r2SCAN meta-GGA predicts that TaInSr2O6 (space group P2_1/c, monoclinic) (at 600 K) has an ω at 50% κ_ph accumulation (100 nm grains) of 70 cm^-1 and an ω at 90% κ_ph accumulation (100 nm grains) of 367 cm^-1.

r²SCAN+rVV10 gives InYBr6 (space group C2, monoclinic) (at 300 K) an ω at 50% κ_ph accumulation (100 nm grains) of 27 cm^-1 and an ω at 90% κ_ph accumulation (100 nm grains) of 74 cm^-1.

r2SCAN meta-GGA gives Cu2BS3 (space group Cc, monoclinic) (at 600 K) an ω at 50% κ_ph accumulation (100 nm grains) of 60 cm^-1 and an ω at 90% κ_ph accumulation (100 nm grains) of 88 cm^-1.

r²SCAN+rVV10 predicts that VSb2Se4 (space group C2/m, monoclinic) (at 300 K) has an ω at 50% κ_ph accumulation (100 nm grains) of 42 cm^-1 and an ω at 90% κ_ph accumulation (100 nm grains) of 105 cm^-1.

r²SCAN+rVV10 predicts that InSbSe (space group Pm, monoclinic) (at 300 K) has an ω at 50% κ_ph accumulation (100 nm grains) of 38 cm^-1 and an ω at 90% κ_ph accumulation (100 nm grains) of 75 cm^-1.

r²SCAN+rVV10 gives Mo2SeS3 (space group P-6m2) (at 600 K) an ω at 50% κ_ph accumulation (100 nm grains) of 114 cm^-1 and an ω at 90% κ_ph accumulation (100 nm grains) of 174 cm^-1.

r²SCAN+rVV10 predicts that ZnBa2Si2S7 (space group C2/c, monoclinic) (at 300 K) has an ω at 50% κ_ph accumulation (100 nm grains) of 39 cm^-1 and an ω at 90% κ_ph accumulation (100 nm grains) of 124 cm^-1.

r2SCAN meta-GGA gives Bi2YbO4Br (space group P4/mmm, tetragonal) (at 300 K) an ω at 50% κ_ph accumulation (100 nm grains) of 72 cm^-1 and an ω at 90% κ_ph accumulation (100 nm grains) of 323 cm^-1.

r2SCAN meta-GGA predicts that SiS2 (space group Pna2_1, orthorhombic) (at 300 K) has an ω at 50% κ_ph accumulation (100 nm grains) of 77 cm^-1 and an ω at 90% κ_ph accumulation (100 nm grains) of 228 cm^-1.

r2SCAN meta-GGA predicts that HfCu2Ba2S5 (space group C2/m, monoclinic) (at 300 K) has an ω at 50% κ_ph accumulation (100 nm grains) of 58 cm^-1 and an ω at 90% κ_ph accumulation (100 nm grains) of 111 cm^-1.

r2SCAN meta-GGA predicts that Zn3WN4 (space group I-42m) (at 300 K) has an ω at 50% κ_ph accumulation (100 nm grains) of 102 cm^-1 and an ω at 90% κ_ph accumulation (100 nm grains) of 168 cm^-1.

r²SCAN+rVV10 gives Ba4ZrAs4 (space group P42/nmc) (at 300 K) an ω at 50% κ_ph accumulation (100 nm grains) of 37 cm^-1 and an ω at 90% κ_ph accumulation (100 nm grains) of 85 cm^-1.

r²SCAN+U gives VTa2Mg2O8 (space group C2/c, monoclinic) (at 600 K) an ω at 50% κ_ph accumulation (100 nm grains) of 67 cm^-1 and an ω at 90% κ_ph accumulation (100 nm grains) of 361 cm^-1.

r2SCAN meta-GGA gives MgCa4Si2N6 (space group Fddd, orthorhombic) (at 600 K) an ω at 50% κ_ph accumulation (100 nm grains) of 191 cm^-1 and an ω at 90% κ_ph accumulation (100 nm grains) of 465 cm^-1.

r2SCAN meta-GGA gives ZnNaHSe (space group R-3m, rhombohedral) (at 300 K) an ω at 50% κ_ph accumulation (100 nm grains) of 64 cm^-1 and an ω at 90% κ_ph accumulation (100 nm grains) of 96 cm^-1.

r2SCAN meta-GGA gives SnNd2S5 (space group Pbam, orthorhombic) (at 300 K) an ω at 50% κ_ph accumulation (100 nm grains) of 74 cm^-1 and an ω at 90% κ_ph accumulation (100 nm grains) of 149 cm^-1.